Simulation summary

Task: estimate the DFT (r2SCAN) result for Ga7BN8 [No. 8].
Answer: average QTAIM charge of Ga 1.65 e, average QTAIM charge of B 2.17 e and average QTAIM charge of N -1.71 e

Task: estimate the r2SCAN+rVV10 result for Fr2FeS2 [No. 72].
Answer: average QTAIM charge of Fr 0.78 e, average QTAIM charge of Fe 0.98 e and average QTAIM charge of S -1.27 e

Q: What does r2SCAN+U give for BaFe2(P2O7)2 [No. 2]?
A: The average QTAIM charge of Ba is 1.72 e, the average QTAIM charge of Fe is 2.08 e, the average QTAIM charge of P is 3.88 e and the average QTAIM charge of O is -1.53 e.

Q: What does DFT (r2SCAN) give for Y6CO5 [No. 12]?
A: The average QTAIM charge of Y is 1.74 e, the average QTAIM charge of C is -2.46 e and the average QTAIM charge of O is -1.59 e.

Q: What does DFT (r2SCAN) give for TiIrGa [No. 189]?
A: The average QTAIM charge of Ti is 1.50 e, the average QTAIM charge of Ir is -1.70 e and the average QTAIM charge of Ga is 0.20 e.

Task: estimate the DFT (r2SCAN) result for Fe7Se8 [P3121].
Answer: average QTAIM charge of Fe 1.00 e and average QTAIM charge of Se -0.87 e

Task: estimate the r2SCAN+rVV10 result for Tl3Ba2NpS6 [C2/m].
Answer: average QTAIM charge of Tl 0.57 e, average QTAIM charge of Ba 1.48 e, average QTAIM charge of Np 2.03 e and average QTAIM charge of S -1.12 e

Task: estimate the DFT (r2SCAN) result for HfPd6Sn [No. 123].
Answer: average QTAIM charge of Hf 1.86 e, average QTAIM charge of Pd -0.45 e and average QTAIM charge of Sn 0.82 e

Task: estimate the DFT (r2SCAN) result for LaAg8Se6 [No. 148].
Answer: average QTAIM charge of Ag 0.28 e, average QTAIM charge of La 1.80 e and average QTAIM charge of Se -0.67 e

Q: What does DFT (r2SCAN) give for ScZn8 [No. 139]?
A: The average QTAIM charge of Sc is 1.42 e and the average QTAIM charge of Zn is -0.18 e.

Q: What does r2SCAN+rVV10 give for C9H5AsS2 [P21/c]?
A: The average QTAIM charge of C is -0.19 e, the average QTAIM charge of H is 0.09 e, the average QTAIM charge of As is 0.78 e and the average QTAIM charge of S is 0.24 e.

Q: What does DFT (r2SCAN) give for SrCoPdAl5 [No. 44]?
A: The average QTAIM charge of Sr is 1.34 e, the average QTAIM charge of Co is -3.79 e, the average QTAIM charge of Pd is -3.47 e and the average QTAIM charge of Al is 1.18 e.

Task: estimate the DFT (r2SCAN) result for HfTaMnRu [No. 99].
Answer: average QTAIM charge of Hf 1.39 e, average QTAIM charge of Ta 0.96 e, average QTAIM charge of Mn -0.88 e and average QTAIM charge of Ru -1.46 e

Q: What does DFT (r2SCAN) give for AgAl(SeO3)2 [Pna21]?
A: The average QTAIM charge of Ag is 0.71 e, the average QTAIM charge of Al is 2.60 e, the average QTAIM charge of Se is 2.09 e and the average QTAIM charge of O is -1.25 e.

Task: estimate the DFT (r2SCAN) result for Ti3Rh5 [No. 55].
Answer: average QTAIM charge of Ti 1.52 e and average QTAIM charge of Rh -0.91 e

Q: What does r2SCAN+rVV10 give for Cs2SbI5 [No. 107]?
A: The average QTAIM charge of Cs is 0.84 e, the average QTAIM charge of Sb is 1.01 e and the average QTAIM charge of I is -0.54 e.

Q: What does DFT (r2SCAN) give for Sr3Zn2Al4 [C2/m]?
A: The average QTAIM charge of Sr is 1.31 e, the average QTAIM charge of Zn is -1.04 e and the average QTAIM charge of Al is -0.46 e.

Q: What does DFT (r2SCAN) give for LiNb13O33 [No. 12]?
A: The average QTAIM charge of Li is 0.95 e, the average QTAIM charge of Nb is 2.88 e and the average QTAIM charge of O is -1.17 e.

Task: estimate the DFT (r2SCAN) result for Y2RuAu [No. 225].
Answer: average QTAIM charge of Y 1.63 e, average QTAIM charge of Ru -1.64 e and average QTAIM charge of Au -1.61 e

Q: What does DFT (r2SCAN) give for TlAlF4 [No. 123]?
A: The average QTAIM charge of Tl is 0.90 e, the average QTAIM charge of Al is 2.65 e and the average QTAIM charge of F is -0.89 e.

Task: estimate the DFT (r2SCAN) result for Ca3ZnO4 [No. 65].
Answer: average QTAIM charge of Ca 1.52 e, average QTAIM charge of Zn 1.25 e and average QTAIM charge of O -1.45 e

Q: What does DFT (r2SCAN) give for Mg3Pd2In4 [No. 12]?
A: The average QTAIM charge of Mg is 1.43 e, the average QTAIM charge of Pd is -1.53 e and the average QTAIM charge of In is -0.31 e.

Q: What does DFT (r2SCAN) give for Sc3NiIr2Sn3 [No. 189]?
A: The average QTAIM charge of Sc is 1.59 e, the average QTAIM charge of Ni is -0.81 e, the average QTAIM charge of Ir is -1.83 e and the average QTAIM charge of Sn is -0.11 e.

Task: estimate the DFT (r2SCAN) result for Ti3In3Al2 [P-62m].
Answer: average QTAIM charge of Ti 0.91 e, average QTAIM charge of In -0.51 e and average QTAIM charge of Al -0.59 e

Task: estimate the DFT (r2SCAN) result for AuRh(SO4)2 [No. 12].
Answer: average QTAIM charge of Au 0.70 e, average QTAIM charge of Rh 1.59 e, average QTAIM charge of S 4.07 e and average QTAIM charge of O -1.30 e

Q: What does DFT (r2SCAN) give for WNi12Zn3 [No. 123]?
A: The average QTAIM charge of W is 0.87 e, the average QTAIM charge of Ni is -0.15 e and the average QTAIM charge of Zn is 0.31 e.

Q: What does DFT (r2SCAN) give for CaPt2Zn3 [No. 191]?
A: The average QTAIM charge of Ca is 1.45 e, the average QTAIM charge of Pt is -1.17 e and the average QTAIM charge of Zn is 0.30 e.

Q: What does DFT (r2SCAN) give for La2Pd4Pt2Si [No. 139]?
A: The average QTAIM charge of La is 1.66 e, the average QTAIM charge of Pd is -0.55 e, the average QTAIM charge of Pt is -1.11 e and the average QTAIM charge of Si is 1.13 e.

Task: estimate the DFT (r2SCAN) result for BaAg2Zn3 [No. 63].
Answer: average QTAIM charge of Ba 1.22 e, average QTAIM charge of Ag -0.48 e and average QTAIM charge of Zn -0.09 e

Task: estimate the DFT (r2SCAN) result for CaFe3Si2 [No. 194].
Answer: average QTAIM charge of Ca 1.40 e, average QTAIM charge of Fe -0.12 e and average QTAIM charge of Si -0.52 e

Q: What does DFT (r2SCAN) give for Sr12Sn4N3 [No. 123]?
A: The average QTAIM charge of Sr is 1.29 e, the average QTAIM charge of Sn is -2.26 e and the average QTAIM charge of N is -2.00 e.

Task: estimate the DFT (r2SCAN) result for LiZn2ReN4 [No. 31].
Answer: average QTAIM charge of Li 0.89 e, average QTAIM charge of Zn 1.19 e, average QTAIM charge of Re 2.34 e and average QTAIM charge of N -1.40 e